Simulation summary

| Formula | Space group | Theory | Result | measured |
|---|---|---|---|---|
| W3Mo3Co4Be2C2 | F-43m | DFT-PBEsol | bulk modulus 302 GPa | - |
| vanadium dioxide(M1) | P2₁/c | r2SCAN+U | formation energy -2.46 eV per atom | formation enthalpy -716.1 kJ/mol, or -2.474 eV/atom (298 K) |
| lanthanum cobalt indium oxide LaCoInO₅ | Pmmm | r2SCAN+U | formation energy -1.92 eV per atom | - |
| LiCuMgCrO₄ | P2/m | r2SCAN+U | formation energy -2.13 eV per atom | - |
| BiNbO₄ (bismuth niobate) | P-1 | DFT-r2SCAN | magnetic moment 0.00 μB per atom | - |
| radium barium hafnium oxide RaBa₂HfO₅ | P4mm | DFT-r2SCAN | magnetic moment 0.00 μB per atom | - |
| La₂Sc₃Ni₅ intermetallic | P4/nmm | DFT-r2SCAN | calculated band gap 0.00 eV | - |
| FeCo₂Ni intermetallic | Fm-3m | DFT-r2SCAN | largest atomic moment 2.94 μB; magnetisation 1.87 T; size of the spin polarisation at Fermi level 59 %; lead of parallel spins over the best other order 197 meV per magnetic atom | - |